interstitial O near the interface of amorphous SiO2 on amorphous InGaZnO4, 5.7 Å into the amorphous InGaZnO4 from interface 1, bonded to 1 In + 1 O + 1 Zn at charge +2, bonded to 2 Ga + 1 In + 1 Zn at charge -2 | HISS (remark: one site in one model; a metastable level in HSE06; the glass itself may hold the carrier; the defect moves or rebonds away from this site; the same calculation in HSE06 missed its lab check) | defect level (0/-1) above E_V of a-InGaZnO₄: 3.07 eV